First-principles data

| crystal | case | theory | remark | stretched Rh-O bond length in the TS geometry (bond breaking) [Å] | forming C-O bond distance at the TS [Å] | ν‡ (magnitude of the imaginary frequency, fixed slab) [cm⁻¹] | total net Bader charge of the adsorbed species in the TS geometry [e] | ΔE_ZPE‡ for the forward reaction [eV] |
|---|---|---|---|---|---|---|---|---|
| the reaction Rh(acac)(cod)* + O* → Rh(cod)* + CH3C(O)2CHC(CH3)O* on Rh(111) precovered with 5.1 O per nm² | 1.57 nm² cell, acac: acetylacetonate, cod: 1,5-cyclooctadiene | rev-vdW-DF2 | the barrier may be far too high, as the path may not begin at the reactant's lowest pose; the barrier may be too low, as DFT didn't follow the whole path; DFT didn't follow the whole path | 2.12 | 2.23 | 250 | -0.62 | -0.04 |